At the r²SCAN level, the Si₂N dangling-bond center near the Si(001)–Si2N2O interface after H addition (4.7 Å from interface 2 on the amorphous Si2N2O side) (remark: one site in one model; a lower structure may be missing; not checked against measurements) shows a binding energy (positive if bound) relative to interstitial H 4.5 Å into the amorphous Si2N2O (Fermi level at the VBM of Si) of 1.11 eV, a binding energy (positive if bound) relative to interstitial H 4.5 Å into the amorphous Si2N2O (Fermi level at mid-gap of Si) of 1.11 eV and a binding energy (positive if bound) relative to interstitial H 4.5 Å into the amorphous Si2N2O (Fermi level at the CBM of Si) of 1.11 eV. According to ωB97M-V/SMD//B3LYP-D4, the aqueous oxidation of the Ge-Ge bond of GeH2(GeH3)-GeH3 (a cluster model of germanium) by H2O2 with F⁻ (3 further explicit waters, etchant at 1 mol/L, its parts already together, one-step oxidation) (remark: this method missed its lab check; probably too high, as this functional overestimates saddles with a long O-O bond; ωB97M-V's barriers for Ge and SiGe are far above those from measured etch rates) has an activation free energy at 25 °C (largest rise from the reactants or any earlier minimum) of 171.9 kJ mol⁻¹ and a log10 of the pseudo-first-order Eyring rate constant per bond in s⁻¹ at 25 °C and 1 mol/L preassociated etchant of -17.3. According to r²SCAN, a substitutional Ag atom in body-centered cubic Mo (remark: the same calculation in PBEsol missed its lab check) has a diagonal component of the isotropic elastic dipole tensor, P11 = P22 = P33 (positive for lattice expansion) of 2.0 eV. According to r²SCAN+rVV10//rev-vdW-DF2, Rh(acac)(CO)2/Rh(211) (acac: acetylacetonate) (remark: the same calculation in rev-vdW-DF2 missed its lab check; some starts fell apart, so it may be short-lived; the slab's lower magnetic state isn't used) has an adsorbate binding energy (negative = attractive) of -4.77 eV and a formation energy taking Rh(s), CH4(g), H2O(g) and H2(g) as the reference states of 6.21 eV.